With vdW-DF-C09, we obtain for ordered Sn₀.₂₅Ge₀.₇₅Se₀.₇₅Te₀.₂₅ (Amm2, orthorhombic) (remark: doubtful) a hole mass (harmonic mean over directions) of 0.116 m_e.